{"formula": "adsorbate-free β-Ga2O3(010)", "case": "surface Ga atom (bonded to 3 O, and to F of the adsorbate; 0.2 Å below the adsorbate-free surface's top heavy atom; one of 2 alike) beside reacted MoF6 (split into F4Mo (on Ga and O) and 2 × F (on Ga)), at a coverage of 0.73/nm²", "xc": "HSE06 ΔSCF on r²SCAN+rVV10 geometries", "remark": "its lab check passed, but had no case like this; the surface is metastable, as it has a lower form; other products may be lower", "Ga 2p3/2 chemical shift referenced to the substrate's own Ga 2p3/2 line [eV]": 0.26}
{"formula": "bare GaN (10-10) substrate", "case": "surface Ga atom (bonded to H and 3 N; 0.1 Å above the adsorbate-free surface's top heavy atom) beside reacted GeH4 (split into GeH3 (on N) and H (on Ga)), at a coverage of 1.01/nm²", "xc": "r²SCAN ΔSCF on r²SCAN+rVV10 geometries", "remark": "its lab check passed, but had no case like this; other products may be lower", "Ga 2p3/2 chemical shift referenced to the substrate's own Ga 2p3/2 line [eV]": 0.38, "Ga 2p3/2 BE shift from the substrate line (initial-state part only) [eV]": 0.22, "final-state term of ΔEB(Ga 2p3/2) relative to the substrate peak [eV]": 0.16}
{"formula": "a-InGaZnO4 (6.9 OH/nm²)", "case": "surface Ga atom (bonded to 3 O, and to N of the adsorbate; 1.0 Å below the adsorbate-free surface's top heavy atom) beside reacted Zr(NEtMe)4 (turned into C12H33N4Zr (with H from the slab, on Ga and O)), at a coverage of 0.43/nm²", "xc": "r²SCAN ΔSCF on r²SCAN+rVV10 geometries", "remark": "its lab check passed, but had no case like this; one small patch, and a learned potential made the glass; the surface is metastable, as it has a lower form; other products may be lower", "Ga 2p3/2 chemical shift referenced to the substrate's own Ga 2p3/2 line [eV]": 0.11, "Ga 2p3/2 BE shift from the substrate line (initial-state part only) [eV]": -0.05, "final-state term of ΔEB(Ga 2p3/2) relative to the substrate peak [eV]": 0.16}
{"formula": "bare In0.5Ga0.5As (110) substrate", "case": "surface Ga atom (bonded to 3 As, and to N of the adsorbate; 0.6 Å below the adsorbate-free surface's top heavy atom) beside intact adsorbed N2H4, at a coverage of 0.69/nm²", "xc": "PBEsol ΔSCF on r²SCAN+rVV10 geometries", "remark": "its lab check passed, but had no case like this; the alloy is an ordered stand-in", "Ga 2p3/2 chemical shift referenced to the substrate's own Ga 2p3/2 line [eV]": -0.03}
{"formula": "a-Si2N2O whose surface holds 1.7 NH2, 3.4 OH and 3.4 NH per nm²", "case": "Ga atom (bonded to 3 C, and to O of the surface) of intact adsorbed GaMe3, at a coverage of 0.85/nm²", "xc": "HSE06 ΔSCF on r²SCAN+rVV10 geometries", "remark": "not checked against measurements; one small patch, and a learned potential made the glass; the surface is metastable, as it has a lower form", "Ga 2p3/2 binding energy shift relative to Ga bonded to 3 C in gas-phase trimethylgallium [eV]": -1.88}
{"formula": "bare GaAs(110)", "case": "surface Ga atom (bonded to 3 As, and to O of the adsorbate; 0.4 Å below the adsorbate-free surface's top heavy atom) beside intact adsorbed hexafluoroacetylacetone (enol), coverage 0.74 per nm²", "xc": "r²SCAN ΔSCF on r²SCAN+rVV10 geometries", "remark": "its lab check passed, but had no case like this", "Ga 2p3/2 chemical shift referenced to the substrate's own Ga 2p3/2 line [eV]": 0.02, "Ga 2p3/2 BE shift from the substrate line (initial-state part only) [eV]": -0.39, "final-state term of ΔEB(Ga 2p3/2) relative to the substrate peak [eV]": 0.41}